Simulation summary

At the r2SCAN level, Ru2B3 (space group P6_3/mmc) (-1% biaxial strain in the (11-20) plane) shows a near-Fermi-level density of states (DOS, window half-width ≈ 0.2 eV) of 0.185 states/eV per atom, a strain energy of 4.265 meV atom⁻¹ and an avg. in-plane stress (+ = tension) of -7.136 GPa.
At the HSE06+D3 level, C7H5NO5 (space group P-1) (-0.75% biaxial strain in the (001) plane) shows a computed energy gap of 3.6 eV.
At the SevenNet-l3i5 (machine-learned potential) level, Ni4Rh3PdAs2P2 (space group Amm2) shows a ΔE relative to the I4mm configuration of -8.151 meV atom⁻¹.
At the PBEsol+SOC level, MgZnCe (space group P6_3/mmc) shows a net magnetization of 0.3 Bohr magnetons per atom.
At the PBEsol level, Ni5Ru4 (space group I4/mmm) shows a computed energy gap of 0.0 eV.
According to PBEsol, Pd3PtGe4 (space group Pm) (+3.38% shear strain between [100] and [010]) has a near-Fermi-level density of states (DOS, window half-width ≈ 0.2 eV) of 0.259 states/eV per atom, a strain energy of 4.518 meV atom⁻¹ and a shearing stress of 2.688 GPa.
According to PBEsol, GaRu8Ge2 (space group Immm) (remark: without LO-TO splitting) has a highest Γ-point phonon frequency of 271 cm-1.
At the HSE06 level, TaVGe (space group I4/mmm) shows a volume of 16 Å³ per atom.